Calculated properties

Q: What does r2SCAN molecular dynamics give for the recoil ejection of Mo from the surface of clean Mo(100) (kick 25° from the outward normal at a random open azimuth to the Mo atom, which has 9 Mo-Mo bonds to the surface and is outermost, 0.79 nm² cell at 0 K, one trajectory after a recoil of 8.699 eV)?
A: The maximum restoring force on the Mo atom is 3.56 eV/Å, the height gained by the molybdenum atom at the force maximum is 0.52 Å, the trajectory angle to the surface normal upon detachment of the molybdenum is 70 degrees, the E_kin,∥(Mo) on clearing the surface is 1.92 eV, the kinetic energy in the slab upon escape of the molybdenum atom is 0.23 eV and the displacement of the most displaced slab atom as the molybdenum atom clears the surface is 0.44 Å.